compound, symmetry, theory, result
Rb2Pd(NO2)2Cl2, "Cmce, #64", r2SCAN, distance to the next valence band 0.57 eV
KScCu2P2, "P-3m1, #164", r2SCAN, colour CIELAB (L*) 72; colour CIELAB (a*) 2; colour CIELAB (b*) 9; colour CIELAB (C*) 9